{"compound": "orthorhombic Ba₄Ni₆MoO₁₆", "space_group": "Fmm2, orthorhombic", "method": "PBE+U", "lattice constant a [Å]": 14.12, "lattice constant b [Å]": 14.12, "lattice constant c [Å]": 9.997}